{"formula": "Ge1 In2 Mg1 N4", "sg": "I-42m", "xc": "DFT-r2SCAN", "avg. Bader charge (Mg) [e]": 1.70, "avg. Bader charge (In) [e]": 1.52, "avg. Bader charge (Ge) [e]": 2.04, "avg. Bader charge (N) [e]": -1.70}
{"formula": "Cm4Zr3TiO14", "sg": "R-3m", "xc": "DFT-r2SCAN", "average Bader charge of Cm [e]": 2.15, "avg. Bader charge (Zr) [e]": 2.68, "avg. Bader charge (Ti) [e]": 2.39, "avg. Bader charge (O) [e]": -1.36}